With ωB97M-V//ωB97X-D3(BJ), we obtain for gaseous Co(CO)(OH2) (name: aqua(carbonyl)cobalt) (remark: not checked against measurements) an adiabatic ionization energy of 5.88 eV.
Calculations on a self-supporting film (orientation (11-20), thickness 0.65 nm) of MoP in P-6m2, #187 (4 monolayers) with RPBE on rescaled r²SCAN geometries (remark: not checked against measurements) yield an energy per atom relative to the bulk crystal at 0 K of 0.600 eV atom⁻¹ and an effective surface energy γ_eff at 0 K (excess energy per nominal area) of 2.13 J/m^2.
With PBEsol on rescaled r²SCAN geometries, we obtain for a self-supporting film (orientation (112), thickness 1.09 nm) of TaP in I41md, #109 (thickness: 10 atomic layers, surfaces: nonequivalent, top termination: Ta, temperature: 300 K, current direction: [1-10]) (remark: not checked against measurements; functionals differ widely on its moments) a width-normalised ballistic conductance for a chemical potential shift of -0.2 eV of 3.70 G₀/nm, a width-normalised ballistic conductance for a chemical potential shift of -0.1 eV of 3.63 G₀/nm, a width-normalised ballistic conductance for a chemical potential shift of +0.1 eV of 3.24 G₀/nm and a width-normalised ballistic conductance for a chemical potential shift of +0.2 eV of 2.77 G₀/nm.
With ωB97M-V//ωB97X-D3(BJ), we obtain for gaseous BOBr (name: bromooxoboron) (remark: not checked against measurements) a vertical ionisation energy (VIE) of 12.12 eV, an adiabatic ionization energy of 12.03 eV, an EA_adiab of 0.38 eV and a vertical detachment energy of the anion of 2.14 eV.
With RPBE, we obtain for Ag on Ru's site next to a vacancy of Ru in hcp Ru in P63/mmc (in the lowest form on its migration path) (remark: a rival form or path lies close; the same calculation in PBEsol missed its lab check) a minimum principal component of the elastic dipole tensor (positive = expansive) of -2.1 eV, a P_2, elastic dipole tensor eigenvalue with P_1 ≤ P_2 ≤ P_3 (positive for expansion) of -1.5 eV and a P_1 (elastic dipole principal values ordered P_1 ≥ P_2 ≥ P_3, positive for dilatation of the crystal) of 1.8 eV.
Calculations on the band of the O-H stretch of weakly hydrogen-bonded OH bonded to Si (2 modes per cell) at the reacting site before the step O-H* + SiMe2(NMe2)2 → O-SiMe2(NMe2)* + HNMe2 on (101)-oriented alpha-cristobalite SiO2 with 4.9 Q3 Si-OH surface sites per nm² (1.6 nm² surface cell) with r²SCAN+rVV10 yield a mean bond length ⟨r⟩ of the stretching bonds of 0.968 Å, a Cartesian interatomic force constant along the bond of 47.1 eV/Å² and a hydrogen-bonded H···O separation of 2.30 Å.
Calculations on the gas-phase reaction CH3C(CH2)NH2 → CH2CCH2 + NH3 with RPBE//PBE0-D3(BJ) (remark: not checked against measurements) yield a ΔH_298K of reaction of 101.6 kJ/mol.
With DFT-HSE06, we obtain for Mn on Si's site in diamond cubic Si in Fd-3m (charge 0, spin 3/2, about C3v symmetry, nucleus: Si with 3 Si at 2.33 to 2.36 Å and 1 Mn at 2.48 Å, 2.48 Å from the atom with the most spin, mean of 3 alike) (remark: may be spin-contaminated) a Voronoi atomic spin population ρ of -0.233 electrons, an atomic s spin population ρ_s (PAW sphere) of -0.018 electrons, a p-orbital spin population in the atom's PAW sphere of -0.112 electrons and a d-orbital spin population in the atom's PAW sphere of 0.004 electrons.
Calculations on the Σ43 (556)[1-10] symmetric tilt grain boundary in bcc Nb with DFT-r2SCAN (remark: not checked against measurements; a lower structure may exist) yield a reversible work of separation into plain, relaxed crystal faces of 3.76 J/m^2.
Calculations on the dissociation of MoCl4I into MoCl4 and I in the gas phase with PBE0-D3(BJ)//ωB97X-D3(BJ) (remark: not checked against measurements) yield a bond dissociation energy at 0 K of 0.69 eV.
With DFT-r2SCAN, we obtain for the 180° domain wall on (010) in polar orthorhombic (Pca21) Hf0.5Zr0.5O2 (with the tetragonal pattern reversed and the polar layers in register, which is locally Pbca, cations ordered in planes that alternate along c, at -3% biaxial strain across the polar axis) (remark: not checked against measurements) a domain wall energy density of -81.8 mJ/m², a wall-migration barrier for the entire wall advancing one step, each O staying in its own cation tetrahedron of 412.8 mJ/m² and a ΔP across the wall (O staying in its cation tetrahedron) of 124.7 μC/cm².
Calculations on a Zn atom (bonded to 4 O; 2.99 Å from the defect) at an O vacancy holding two H (charge +2; as one H on metal and a hydroxyl; the missing O was bonded to 1 In and 3 Zn; nearest metals Zn at 1.9 Å, Zn at 1.9 Å, In at 2.4 Å, Zn at 2.5 Å and Zn at 3.0 Å) in amorphous In-Zn oxide (In:Zn = 1:3) with DFT-r2SCAN (remark: such values missed their lab check; a learned potential made the glass) yield a QCC C_Q for Zn-67 of -21.4 MHz and an EFG tensor asymmetry of 0.89.
Calculations on the reaction OH* + BuSH → SBu* + H2O (BuSH = butanethiol) on GaN(0001) with θ(OH) = 0.75 and θ(H2O) = 0.25 per top-layer Ga atom (1.05 nm² supercell, gas pressure 10 Pa) with transition-state theory on ωB97M-V//r²SCAN+rVV10 (remark: not checked against measurements; other bonds change too; the polar slab has an unscreened field; the slab has a lower form) yield an Arrhenius activation energy of the gaseous product's desorption step, 250 °C of 0.39 eV and a log10(k_des/s⁻¹) of the gaseous product at 250 °C of 12.9.
Calculations on polar orthorhombic ZrO2 with Ce substituting for 12.5% of the cations (one Zr28Ce4O64 quasi-random supercell as a single-domain (111) film, equibiaxial strain of -2%, Voigt axes set with 1 on the long axis and 3 on the polarization vector counted from the fluorite structure) with DFT (LDA) (remark: not checked against measurements) yield a stiffness coefficient C44 of 74 GPa, a stiffness coefficient C55 of 81 GPa and a stiffness coefficient C66 of 118 GPa.
With DD-PBE0 on HSE06 geometries, we obtain for interstitial Cu in α-Al2O3 in R-3c (charge 0, spin 1/2, about C1 symmetry, nucleus: Al with 5 O at 1.79 to 2.21 Å and 1 Cu at 2.12 Å, with the most spin) (remark: this charge is never the stable one; the isotropic part lacks core polarization) an a_iso(²⁷Al) of 1244 MHz and a ²⁷Al anisotropic hyperfine constant b (A∥ = a + 2b) of 32.4 MHz.
With rev-vdW-DF2, we obtain for CCHCHCHCCC* dissociation into CCHCHCHC* and C2* on the Al/Ni-terminated NiAl(110) surface (remark: this method missed its lab check) an activation energy (E_a) relative to the adsorbed reactant state of 1.01 eV.